DFT results

We ran r2SCAN on the Σ3 (55-4)/(-1-18)[1-10] asymmetric tilt grain boundary in fcc Al and found that its minimum Al-Al distance is 2.70 angstrom.